Computed values

## gas-phase dissociative ionization e⁻ + SnCl3(OiPr) → SnCl2(OiPr)⁺ + Cl + 2 e⁻
ωB97M-V//ωB97X-D3(BJ) results
remark: not checked against measurements
minimum energy thermochemically required for the reaction at 0 K: 11.70 eV

## the gas-phase dissociative ionization e⁻ + MgH(vinyl) → MgH⁺ + C2H3 + 2 e⁻
CCSD(T)//ωB97X-D3(BJ) results
remark: not checked against measurements
minimum energy thermochemically required for the reaction at 0 K: 10.02 eV